{"compound": "BiSb₃S₆", "space_group": "#11", "method": "G0W0 from r²SCAN (with r²SCAN's spin-orbit coupling added)", "lowest direct bandgap relative to the fundamental bandgap (one-shot GW with spin-orbit interaction) [eV]": 0.09}
{"compound": "calcite-type AlBO₃", "space_group": "#167", "method": "G0W0 from r²SCAN", "lowest direct bandgap relative to the fundamental bandgap (one-shot GW with spin-orbit interaction) [eV]": 0.13}